DFT results

Within r²SCAN, tetragonal Rh<sub>9</sub>Ti (P4/m) is found to have a density ρ of 11.70 g/cm³, an energy relative to competing phases of 27 meV/atom, a cohesive energy of 5.62 eV/atom and a D(E<sub>F</sub>) of 1.06 per eV per atom.

cubic GeLi<sub>2</sub>Tl (Fm-3m) was studied in r²SCAN, where its density ρ equals 6.76 g/cm³, its energy relative to competing phases equals 75 meV/atom, its cohesive energy equals 2.49 eV/atom and its D(E<sub>F</sub>) equals 0.27 per eV per atom.

Within rev-vdW-DF2, rhombohedral cesium tin fluoride (CsSnF<sub>3</sub>) (R3m) is found to have a density ρ of 4.60 g/cm³ and an energy relative to competing phases of 32 meV/atom.

rhombohedral AuLi<sub>2</sub>N<sub>3</sub> (R-3m) was studied in r²SCAN, where its density ρ equals 6.31 g/cm³, its cohesive energy equals 3.79 eV/atom and its D(E<sub>F</sub>) equals 0.309 per eV per atom.

Within r2SCAN+rVV10, triclinic ordered Na<sub>2</sub>W<sub>0.5</sub>Mo<sub>1.5</sub>O<sub>7</sub> (P1) is found to have a density ρ of 4.84 g/cm³, an energy relative to competing phases of 27 meV/atom and a cohesive energy of 5.45 eV/atom.

Within r²SCAN, tetragonal HfN<sub>2</sub>Ra (P4/nmm) is found to have a density ρ of 9.58 g/cm³, an energy relative to competing phases of -124 meV/atom and a cohesive energy of 5.81 eV/atom.

Within r²SCAN, orthorhombic RhSiTa (Pnma) is found to have a density ρ of 11.92 g/cm³, an energy relative to competing phases of -150 meV/atom, a cohesive energy of 6.91 eV/atom and a D(E<sub>F</sub>) of 0.17 per eV per atom.

Within r2SCAN+rVV10, trigonal BiCsPbS<sub>3</sub> (P3m1) is found to have a density ρ of 6.16 g/cm³, an energy relative to competing phases of 4 meV/atom and a cohesive energy of 3.45 eV/atom.

Within r²SCAN, rhombohedral BC<sub>2</sub>Ta (R-3m) is found to have a density ρ of 7.64 g/cm³, an energy relative to competing phases of 621 meV/atom, a cohesive energy of 7.18 eV/atom and a D(E<sub>F</sub>) of 0.10 per eV per atom.

rhombohedral C<sub>3</sub>Ca<sub>3</sub>CoN<sub>3</sub> (R-3c) was studied in r²SCAN, where its density ρ equals 2.78 g/cm³, its energy relative to competing phases equals 92 meV/atom and its cohesive energy equals 5.45 eV/atom.

trigonal LiScTe<sub>2</sub> (P3m1) was studied in r2SCAN+rVV10, where its density ρ equals 4.54 g/cm³, its energy relative to competing phases equals 50 meV/atom and its cohesive energy equals 4.06 eV/atom.

Within r²SCAN, trigonal AuSb<sub>8</sub> (P-3m1) is found to have a density ρ of 7.46 g/cm³, an energy relative to competing phases of 50 meV/atom, a cohesive energy of 2.61 eV/atom and a D(E<sub>F</sub>) of 0.31 per eV per atom.